First-principles data

TiC(001)/P4mm-KNbO$_3$(001)/TiC(001) capacitor under short-circuit boundary conditions, 17 cation planes thick, ending in NbO2, rock-salt TiC strained to fit the film, abrupt single-domain model, at the interface that the polarization points away from / r²SCAN+rVV10 (remark: not checked against measurements; the electrode is strained by up to 8.1%) / areal density of contacts between niobium in the film and titanium in the electrode: 25.4 per nm² / shortest Nb(film)–Ti(electrode) distance: 3.09 Å / mean contact distance d(Nb_film–Ti_electrode): 3.09 Å